## Co diffusion along the coincidence interface of Ru(0001) with Si-terminated 3C-SiC(111), matched at 4:3 surface cells, rotated by 30°, SiC strained by 1.4% and 1.4%
r2SCAN meta-GGA results
remark: this method missed its lab check; an idealized interface
energy of the substitutional Co above the most stable state of Co there: 0.00 eV
energy of the pair of substitutional Co and a vacancy on Ru sites above the most stable state of Co there: 1.81 eV
energy of the Co interstitial or interstitialcy above the most stable state of Co there: 2.03 eV

## Co diffusion along the coincidence interface of Cu(111) with Ta-terminated trigonal Ta2N(0001), coincidence-site match of 13:9 surface cells, θ = 13.9°, Ta2N strain -1.2%, -1.2%
RPBE results
remark: the same calculation in r2SCAN missed its lab check; an idealized interface
energy of the substitutional Co above the most stable state of Co there: 0.00 eV
energy of the pair of substitutional Co and a vacancy on Cu sites above the most stable state of Co there: 0.35 eV